Simulation summary

Q: What does r²SCAN+rVV10 give for a (10-10)-oriented hexagonal molybdenum mononitride surface (space group No. 194) (4.9 Å film) (remark: doubtful: it includes the strain energy of another functional's geometry)?
A: The γ_surf is 2.4 J/m^2.

Q: What does DFT (PBEsol) give for Sn_Zn[0] in orthorhombic CdZnSnO4 (space group No. 74) (28-atom cell)?
A: The avg. 1NN radial relaxation around the defect (+ outward, − inward) is 0.137 Å and the displacement d_max of the most displaced host atom is 0.153 Å.

Q: What does PET-OMAD-S (machine-learned potential) give for monoclinic ordered In0.5Ga0.5P0.5As0.5 (space group No. 8)?
A: The E_f is -0.2 eV/atom.

Q: What does B3LYP give for ScBiO2Se (space group Cmcm)?
A: The computed E_gap is 2.1 eV.

Task: estimate the DFT (PBEsol) result for rock-salt YN (space group Fm-3m).
Answer: incompressibility 170 GPa

Q: What does DFT (PBE) give for F_i[0] in trigonal ordered Ga0.75Al0.25N (space group No. 156) (32-atom cell, from the pure elements)?
A: The energy of formation is 0.7 eV.

Task: estimate the rigid-ion Morse (force field) result for a (11-20)-oriented 2H-ScCuO2 surface (8.1 Å film).
Answer: γ_surf 1.2 J/m^2

Task: estimate the DFT (PBE) result for orthorhombic TiTaNbC3 (space group No. 44).
Answer: electronic DOS in a window of about ±0.4 eV centered on the Fermi energy 0.309 states/eV per atom

Task: estimate the r2SCAN meta-GGA result for Sn_Al (site 2 of 2) in rhombohedral Al4Zr2C5 (space group No. 166) (25% Sn).
Answer: unit-cell parameter a 3.377 Å, c lattice constant 42.27 Å, average nearest-neighbor distance at the 4-coordinate dopant site 2.195 Å and relative change in mean atomic volume 5.325 %

Task: estimate the r2SCAN meta-GGA result for v_S[0] (6-fold site) in rhombohedral copper chromium disulfide (space group No. 160) (28-atom cell, from the pure elements).
Answer: energy of formation 2.8 eV

Q: What does r2SCAN meta-GGA give for a (11-20)-oriented EuGe2-type strontium digermanide surface (4.1 Å film) (remark: doubtful: the gap is so narrow that the bands may be crossed or inverted)?
A: The computed E_gap is 0.1 eV.

Q: What does rev-vdW-DF2 give for monoclinic Hf2TiSe6 (space group No. 12)?
A: The electronic DOS in a window of about ±0.4 eV centered on the Fermi energy is 0.237 states/eV per atom.

Q: What does DFT-LDA give for Sn_i[0] in trigonal ZrSn4S10 (space group No. 164) (45-atom cell, from the pure elements) (remark: doubtful: it includes the strain energy of another functional's geometry)?
A: The energy of formation is 0.4 eV.

Q: What does DFT (PBEsol) give for a (100)-oriented orthorhombic TlInBi2 surface (space group No. 51) (9.7 Å film) (remark: doubtful)?
A: The electronic DOS in a window of about ±0.2 eV centered on the Fermi energy is 0.420 states/eV per atom.

Task: estimate the r2SCAN meta-GGA result for F_i[0] in triclinic silicon dioxide (space group No. 1) (24-atom cell).
Answer: net spin magnetic moment per cell 1 μB and largest single-site spin moment (m_max) 0.712 μB

Q: What does DFT (PBE) give for Si_Ga (site 1 of 2) in trigonal In3Ga2AlP6 (space group No. 156) (1 in 6)?
A: The unit-cell parameter a is 4.064 Å, the c lattice constant is 19.76 Å, the average nearest-neighbor distance at the 4-coordinate dopant site is 2.335 Å and the relative change in mean atomic volume is -0.090 %.

Task: estimate the DFT-LDA result for monoclinic HfGe5N4O6 (space group No. 8) (remark: doubtful: it includes the strain energy of another functional's geometry).
Answer: excess enthalpy over a mechanical mixture of Cmcm Hf3N2O3 and Cmcm Ge3N2O3 66.52 meV atom⁻¹

Q: What does SevenNet-0 (machine-learned potential) give for a neutral O vacancy in α-LiAlO2 (space group R-3m) (under -0.75% of biaxial strain in the (0001) plane ({111} on the underlying cubic axes), 28-atom cell, from the pure elements)?
A: The energy of formation is 8.0 eV.

Q: What does r²SCAN+rVV10 give for v_O[0] (site 4 of 4) in tetragonal Re3MoO12 (space group No. 123) (32-atom cell, from the pure elements) (remark: doubtful: it includes the strain energy of another functional's geometry)?
A: The energy of formation is 3.8 eV.

Task: estimate the HSEsol result for zinc-blende tin carbide.
Answer: computed E_gap 1.5 eV

Q: What does DFT (PBE) give for tetragonal FeNi5Ga2N2 (space group No. 139)?
A: The electronic DOS in a window of about ±0.4 eV centered on the Fermi energy is 0.497 states/eV per atom, the spin polarization near the Fermi level is -6.03 % and the largest single-site spin moment (m_max) is 2.018 μB.

Q: What does r2SCAN meta-GGA give for F_O in tetragonal sodium molybdate (space group No. 141) (1 in 16)?
A: The substitution energy E_sub is 0.6 eV.

Task: estimate the PET-OMat-S (machine-learned potential) result for a (110)-oriented B2 cobalt aluminide surface (18.1 Å film).
Answer: γ_surf 2.1 J/m^2

Q: What does PET-OMat-S+D3(BJ) (machine-learned potential) give for I_S (next to 3 Zr) in trigonal ordered Hf0.5Zr0.5S2 (space group No. 164) (1 in 16)?
A: The substitution energy E_sub is 0.4 eV.